Computed values

DFT (PBEsol) predicts that Pd2NiNb3Ti6 (Cmmm, #65) ([100]–[001] shear strain: +3.38%) has a computed bandgap of 0.0 eV.